{"compound": "MgRh6Ir", "space_group": "Fm-3m", "method": "r2SCAN meta-GGA", "n(Rh 4d) per atom summed over filled states": 8.3, "centre of gravity of the occupied Rh 4d states with respect to the Fermi energy [eV]": -2.84, "n(Ir 5d) per atom summed over filled states": 7.8, "centre of gravity of the occupied Ir 5d states with respect to the Fermi energy [eV]": -3.51}
{"compound": "Sr2CuWO6", "space_group": "I4/m, no. 87", "method": "r2SCAN meta-GGA", "compression modulus [GPa]": 142}
{"compound": "C18H16N14O2Zn", "space_group": "P-1, no. 2", "method": "r²SCAN+rVV10", "average Bader charge of Zn [e]": 1.39, "average Bader charge of C [e]": 0.39, "average Bader charge of O [e]": -1.27, "average Bader charge of N [e]": -0.69, "average Bader charge of H [e]": 0.24}
{"compound": "Tl2SeI2Br4", "space_group": "I4/m", "method": "HSE06 hybrid DFT", "calculated bandgap energy [eV]": 2.01}
{"compound": "CaY5Ru4", "space_group": "P4/mmm", "method": "r2SCAN meta-GGA", "E_form [eV atom⁻¹]": -0.27}
{"compound": "Zr2Zn2Al", "space_group": "P4/mbm, no. 127", "method": "r2SCAN meta-GGA", "CIELAB lightness": 79, "color coordinate a*": -3, "b* coordinate in CIELAB colour space": 5, "chroma C*": 5}
{"compound": "Sr3FeRhO6", "space_group": "R-3c, no. 167", "method": "r²SCAN+U", "electron effective mass for density of states calculations [m0]": 16, "conduction band effective density of states Nc at room temperature [cm⁻³]": 1.6e+21, "energy of the next same-spin conduction band above the lowest conduction band [eV]": 0.00, "spin splitting between the conduction band edges [eV]": 1.16, "hole effective mass [m0]": 2.5, "hole DOS effective mass [m0]": 2.3}
{"compound": "TlHS4", "space_group": "P-1", "method": "r²SCAN+rVV10", "occupied S 3p band centre relative to the VBM [eV]": -3.51}
{"compound": "SmZrF7", "space_group": "P21/c, no. 14", "method": "r2SCAN meta-GGA", "average Bader charge of Sm [e]": 2.45, "average Bader charge of Zr [e]": 2.91, "average Bader charge of F [e]": -0.77}
{"compound": "K4U3Si4O17", "space_group": "C2/m, no. 12", "method": "HSE06 hybrid DFT", "calculated bandgap energy [eV]": 2.60}
{"compound": "RbAuS3", "space_group": "C2/c", "method": "r²SCAN+rVV10", "E_hull [meV per atom]": 34, "E_coh [eV atom⁻¹]": 3.30, "mass per unit volume [g/cm3]": 4.69, "formation energy per atom including spin-orbit coupling [eV atom⁻¹]": -0.522}
{"compound": "CeRu4As12", "space_group": "Im-3", "method": "r2SCAN meta-GGA", "n(Ce 5d) per atom summed over filled states": 2.0, "n(Ce 4f) per atom summed over filled states": 1.2, "centre of gravity of the occupied Ce 4f states with respect to the Fermi energy [eV]": -0.70, "n(Ru 4d) per atom summed over filled states": 7.4, "centre of gravity of the occupied Ru 4d states with respect to the Fermi energy [eV]": -2.23, "n(As 4s) per atom summed over filled states": 1.6}
{"compound": "Na2ZnGe2S6", "space_group": "Cc, no. 9", "method": "r2SCAN meta-GGA", "VB1–VB2 splitting [eV]": 0.03}
{"compound": "Sc4SnGe2", "space_group": "I-42d, no. 122", "method": "r2SCAN meta-GGA", "ε2^inter(0.5 eV)": 23, "ε2^inter(0.75 eV)": 31, "ε2^inter(1 eV)": 40, "ε2^inter(1.25 eV)": 27, "ε2^inter(1.5 eV)": 25, "ε2^inter(2 eV)": 20}
{"compound": "C10H20I2Si2", "space_group": "P-1, no. 2", "method": "r²SCAN+rVV10 shifted to the HSE06 gap", "n(0)": 1.78, "optical permittivity ε_opt": 3.18, "refractive index at a wavelength of 589 nm": 1.85, "optical birefringence (λ → ∞)": 0.098, "refractive-index anisotropy at 589 nm": 0.139, "Abbe no.": 14}
{"compound": "Rb2Pu3ZrO12", "space_group": "Cm, no. 8", "method": "r²SCAN shifted to the HSE06 gap", "refractive index at 589 nm in a direction 7° from the a axis": 2.35, "refractive index (589 nm, nearly ⊥ ab plane)": 2.60, "b-axis refractive index at 589 nm": 2.74}